Calculated properties

Calculations on HexSH adsorbed on bare RuO2(110) (coverage 0.85 per nm², intact) with vdW-DF2 (remark: at best metastable, as a reacted form is lower in r2SCAN+rVV10) yield a shortest bond from adsorbate S to surface Ru of 2.54 Å. With rev-vdW-DF2, we obtain for SO2 adsorbed on bare RuAl(110) (coverage 1.00 per nm², intact) a shortest bond from adsorbate S to surface Ru of 2.26 Å.